Computed values

r2SCAN molecular dynamics predicts that the recoil ejection of S from the surface of (110) surface of copper, initially bare, with 16.7 sulfur atoms added per square nanometer (single trajectory, topmost S bonded to 4 Cu atoms of the slab and given 5.734 eV of kinetic energy along the outward normal, 0.72 nm² supercell, T = 0 K) has a strongest attractive force pulling the sulfur atom back towards the surface of 3.05 eV/Å, a vertical distance risen by S at the point of strongest force of 1.14 Å, a polar emission angle as the S comes clear of the surface of 30 °, a tangential kinetic energy of the sulfur atom as it breaks free of the surface of 0.07 eV, a lattice kinetic energy as the departing S atom clears the slab of 0.42 eV and a largest slab-atom displacement at the moment the ejected S comes clear of 0.39 Å.